DFT results

## ThPaN3 in #12
the learned potential PET-MAD, at its own relaxed structure and not DFT's results
volume in a learned potential, at its own relaxed structure: 15.01 Å³ per atom
formation energy in a learned potential, at its own relaxed structures: -1.900 eV per atom
energy above rivals in a learned potential, at its own relaxed structures: 140 meV per atom

## Ba3Fe4CrO12 in #5
the learned potential PET-OMATPES, at its own relaxed structure and not DFT's results
volume in a learned potential, at its own relaxed structure: 16.27 Å³ per atom
formation energy in a learned potential, at its own relaxed structures: -2.194 eV per atom
energy above rivals in a learned potential, at its own relaxed structures: 4 meV per atom

## LiFe2OF5 in #8
the learned potential PET-OMATPES, at its own relaxed structure and not DFT's results
volume in a learned potential, at its own relaxed structure: 11.86 Å³ per atom
formation energy in a learned potential, at its own relaxed structures: -2.441 eV per atom
energy above rivals in a learned potential, at its own relaxed structures: 100 meV per atom

## Ag2TiF7 in P21
the learned potential PET-MAD, at its own relaxed structure and not DFT's results
volume in a learned potential, at its own relaxed structure: 14.17 Å³ per atom
formation energy in a learned potential, at its own relaxed structures: -2.471 eV per atom
energy above rivals in a learned potential, at its own relaxed structures: 0.0 meV per atom

## FeTiSiO5 in #15
the learned potential PET-OMATPES, at its own relaxed structure and not DFT's results
volume in a learned potential, at its own relaxed structure: 11.24 Å³ per atom
formation energy in a learned potential, at its own relaxed structures: -2.689 eV per atom
energy above rivals in a learned potential, at its own relaxed structures: 0.0 meV per atom

## LiScHfO4 in #119
the learned potential PET-MAD, at its own relaxed structure and not DFT's results
volume in a learned potential, at its own relaxed structure: 11.90 Å³ per atom
formation energy in a learned potential, at its own relaxed structures: -3.463 eV per atom
energy above rivals in a learned potential, at its own relaxed structures: 41 meV per atom

## Sr4Mn3O9 in #44
the learned potential PET-OMATPES, at its own relaxed structure and not DFT's results
volume in a learned potential, at its own relaxed structure: 13.17 Å³ per atom
formation energy in a learned potential, at its own relaxed structures: -2.649 eV per atom
energy above rivals in a learned potential, at its own relaxed structures: 43 meV per atom

## K2CuSb in #63
the learned potential PET-MAD, at its own relaxed structure and not DFT's results
volume in a learned potential, at its own relaxed structure: 32.66 Å³ per atom
formation energy in a learned potential, at its own relaxed structures: -0.425 eV per atom
energy above rivals in a learned potential, at its own relaxed structures: 15 meV per atom

## Rb2Co3As2O9 in #150
the learned potential PET-OMATPES, at its own relaxed structure and not DFT's results
volume in a learned potential, at its own relaxed structure: 15.50 Å³ per atom
formation energy in a learned potential, at its own relaxed structures: -1.380 eV per atom
energy above rivals in a learned potential, at its own relaxed structures: 135 meV per atom

## K2IrO3 in Immm
the learned potential PET-MAD, at its own relaxed structure and not DFT's results
volume in a learned potential, at its own relaxed structure: 17.00 Å³ per atom
formation energy in a learned potential, at its own relaxed structures: -1.224 eV per atom
energy above rivals in a learned potential, at its own relaxed structures: 54 meV per atom

## Li3Be2Ti2F13 in #143
the learned potential PET-MAD, at its own relaxed structure and not DFT's results
volume in a learned potential, at its own relaxed structure: 12.09 Å³ per atom
formation energy in a learned potential, at its own relaxed structures: -3.362 eV per atom
energy above rivals in a learned potential, at its own relaxed structures: 95 meV per atom

## Ba2CoO3 in #15
the learned potential PET-OMATPES, at its own relaxed structure and not DFT's results
volume in a learned potential, at its own relaxed structure: 18.86 Å³ per atom
formation energy in a learned potential, at its own relaxed structures: -2.279 eV per atom
energy above rivals in a learned potential, at its own relaxed structures: 43 meV per atom